DFT results

Compound	Space group	Case	Method	Remark	Result
Cr4Ru	I4/m	(100) surface, 12.8 Å film	r2SCAN meta-GGA	-	density of states within about 0.2 eV of the Fermi level 1.031 states/eV per atom
hexagonal Ca1 Ge2 La1 Ni4	P-6m2	-	GGA-PBEsol	-	density of states within about 0.2 eV of the Fermi level 0.626 states/eV per atom; shear modulus (Hill average) 40.45 GPa; Young's modulus (Hill average) 105.6 GPa; elastic constant C11 207.6 GPa; elastic constant C12 79.97 GPa; elastic constant C13 40.94 GPa
hexagonal Y1 Zr3 (10-11) surface	P6_3/mmc	t_film = 7.7 Å	MGGAC	-	density of states within about 0.2 eV of the Fermi level 0.999 states/eV per atom
CrMnAl2	-	(110) film, about 10 Å thick, with Cd for the outermost Al	WC	-	density of states within about 0.2 eV of the Fermi level 0.604 states/eV per atom
tetragonal Ni3 W1 Zn2 (101) surface	P4/mmm	t_film = 7.7 Å	r²SCAN+SOC	-	density of states within about 0.2 eV of the Fermi level 0.593 states/eV per atom
orthorhombic Al1 Pd2 (001) surface	Pnma	t_film = 3.9 Å	HSE03	doubtful	density of states within about 0.2 eV of the Fermi level 0.336 states/eV per atom
Ru2CoAl2	I4/mmm	(001) surface, 21.1 Å film	GGA-PBEsol	-	density of states within about 0.2 eV of the Fermi level 0.862 states/eV per atom; spin polarisation near the Fermi level -26.39 %; largest spin moment on one atom 1.859 μB; magnetocrystalline anisotropy (positive for an easy axis) 0.043 meV/atom; orbital moment of the most magnetic element 0.098 μB
orthorhombic Hf2 In3 Zr1 (010) surface	Cmmm	t_film = 19.7 Å	r2SCAN meta-GGA	doubtful	density of states within about 0.2 eV of the Fermi level 0.613 states/eV per atom
rhombohedral Ca1 Co1 Ga4 Ni2 (11-20) surface	R-3m	t_film = 6.0 Å	HSE06 hybrid DFT	-	density of states within about 0.2 eV of the Fermi level 0.425 states/eV per atom
hexagonal Ag1 Ge1 Sc1 (11-20) surface	P-6m2	t_film = 6.5 Å	GGA-PBEsol	-	density of states within about 0.2 eV of the Fermi level 0.645 states/eV per atom
Rh3 Ta1	-	slab model of the (0001) surface, roughly 11 Å in thickness, outermost Rh sites occupied by Ni	GGA-PBEsol	-	density of states within about 0.2 eV of the Fermi level 0.901 states/eV per atom
monoclinic Hf2 N4 Nb1 V1 (010) surface	Cm	t_film = 7.8 Å	rMS-RPBEl	-	density of states within about 0.2 eV of the Fermi level 0.392 states/eV per atom